Q: What does MACE-MPA-0 (machine-learned potential) give for the (110) surface of L21 ScCu2In (4.5 Å thick layer)?
A: The E_surf is 1.1 J/m^2.

Task: estimate the MACE-MPA-0 (machine-learned potential) result for the (11-20) surface of InGaAsSb [R3m, rhombohedral] (4.4 Å thick layer).
Answer: E_surf 0.4 J/m^2

Task: estimate the PBE+D3 result for the (001) surface of strontianite (strontium carbonate) [Pnma, orthorhombic] (12.7 Å thick layer).
Answer: E_surf 0.8 J/m^2

Task: estimate the PBEsol result for the (11-20) surface of Cs2PtC2 [P-3m1, trigonal] (8.4 Å thick layer).
Answer: E_surf 0.3 J/m^2

Task: estimate the PBE+D4 result for the (11-20) surface of Al5P2As3 [R3m] (6.0 Å film) (remark: doubtful: it includes the strain energy of another functional's geometry).
Answer: E_surf 1.0 J/m^2

Q: What does PBE give for the (11-20) surface of LiCuSn2 [P-3m1, trigonal] (4.2 Å thick layer)?
A: The E_surf is 0.6 J/m^2.

Task: estimate the r2SCAN result for the (110) surface of chalcopyrite zinc tin antimonide (4.4 Å thick layer).
Answer: E_surf 0.5 J/m^2

Task: estimate the PBE result for the (100) surface of Sc2S2Se [I-4m2, tetragonal] (3.8 Å thick layer) (remark: doubtful: it includes the strain energy of another functional's geometry).
Answer: E_surf 0.4 J/m^2

Task: estimate the PBE result for the (010) surface of monoclinic hafnium oxide (7.8 Å thick layer).
Answer: E_surf 2.4 J/m^2

Task: estimate the LDA result for the (100) surface of ZrTi5N6 [C2/m] (6.4 Å film) (remark: doubtful: it includes the strain energy of another functional's geometry).
Answer: E_surf 2.0 J/m^2

Task: estimate the PET-OMAD-S (machine-learned potential) result for the (110) surface of ordered Mg0.5Hg0.5S [P4/mmm, tetragonal] (13.6 Å thick layer).
Answer: E_surf 0.3 J/m^2

Task: estimate the PBEsol result for the (100) surface of ScVSi2 [Pmn2_1, orthorhombic] (5.4 Å thick layer) (remark: doubtful: it includes the strain energy of another functional's geometry).
Answer: E_surf 1.9 J/m^2

Task: estimate the MACE-MPA-0 (machine-learned potential) result for the (100) surface of Ta3WN4 [Imm2, orthorhombic] (5.8 Å thick layer).
Answer: E_surf 2.3 J/m^2

Q: What does SevenNet-0 (machine-learned potential) give for the (100) surface of ordered Sc0.6Ga0.4N [C2/m, monoclinic] (3.5 Å thick layer)?
A: The E_surf is 1.5 J/m^2.

Q: What does SevenNet-l3i5 (machine-learned potential) give for the (11-20) surface of ScInO3 [R3c, rhombohedral] (10.8 Å thick layer)?
A: The E_surf is 1.2 J/m^2.

Q: What does PET-MAD-S 1.6 (machine-learned potential) give for the (0001) surface of C40 niobium disilicide [P6_222, hexagonal] (6.6 Å thick layer)?
A: The E_surf is 2.3 J/m^2.

Q: What does PBEsol give for the (100) surface of Hf2Zr2AuCu [C2/m] (16.9 Å film)?
A: The E_surf is 2.5 J/m^2.

Q: What does PBE give for the (11-20) surface of WC-type molybdenum mononitride (8.6 Å thick layer)?
A: The E_surf is 1.8 J/m^2.

Q: What does PBE give for the (001) surface of PdSeS [P21/c] (8.5 Å film) (remark: doubtful: it includes the strain energy of another functional's geometry)?
A: The E_surf is 0.5 J/m^2.

Task: estimate the PET-OMAD-S (machine-learned potential) result for the (001) surface of NbPdSi [Pnma, orthorhombic] (7.4 Å thick layer).
Answer: E_surf 2.3 J/m^2

Task: estimate the LDA result for the (11-20) surface of Ga3P2As [P3m1] (5.8 Å film) (remark: doubtful: it includes the strain energy of another functional's geometry).
Answer: E_surf 1.0 J/m^2

Task: estimate the MACE-MPA-0 (machine-learned potential) result for the (110) surface of Co2GaAl [P4/mmm] (4.0 Å film).
Answer: E_surf 1.8 J/m^2

Task: estimate the r2SCAN result for the (010) surface of Hf2TiC3 [Immm, orthorhombic] (6.8 Å thick layer) (remark: doubtful: it includes the strain energy of another functional's geometry).
Answer: E_surf 1.8 J/m^2

Task: estimate the MACE-MPA-0+D3(BJ) (machine-learned potential) result for the (001) surface of MgHf2O5 [Cmcm, orthorhombic] (10.5 Å thick layer).
Answer: E_surf 1.9 J/m^2